crystal & space group & case & method & specific surface energy [J m-2] \\
\hline
B4 Co4 Cu1 Fe1 Ni2 (0 1 0) surface & Pm & - & r2SCAN & 2.6 \\
CsNdCuTe3 & R3m & (01-15) surface & r2SCAN+rVV10 & 0.3 \\
Ag1 Br1 F3 H1 Sr3 (0 0 1) surface & Pmmn & - & r2SCAN & 0.1 \\
Sr2BeAl & R3m & (0001) surface & r2SCAN+rVV10 & 0.3 \\